Calculated properties

| compound | case | theory | remark | chemical shift of the O K absorption edge onset vs. the same atom with the defect absent [eV] | O K-edge absorption centroid shift relative to the same atom without the defect [eV] |
|---|---|---|---|---|---|
| amorphous InGaZnO4 | O atom (neighbours Zn at 1.89 Å (which has 4 O), Zn at 2.03 Å (4 O), Zn at 2.04 Å (3 O), In at 2.45 Å (6 O); 2.59 Å from the defect) at an O vacancy (charge 0; the missing O was bonded to 1 In and 3 Zn; nearest metals Zn at 1.6 Å, Zn at 1.8 Å, In at 1.9 Å, Zn at 2.5 Å and Ga at 3.3 Å) | LAK with a full core hole on r²SCAN geometries | such values missed their lab check; a learned potential made the glass | -0.19 | -0.09 |
| amorphous In-Ga-O with In:Ga = 1:1 | O atom (neighbours In at 2.16 Å (which has 6 O), In at 2.16 Å (6 O), In at 2.22 Å (5 O), In at 2.32 Å (4 O); 3.7 Å from the defect) at an O vacancy (charge 0; the missing O was bonded to 4 In; nearest metals In at 1.7 Å, In at 2.1 Å, In at 2.5 Å, In at 2.6 Å and Ga at 3.8 Å) | r²SCAN with half a core hole | such values missed their lab check; a learned potential made the glass; includes a lasting rearrangement of the glass | -0.09 | -0.02 |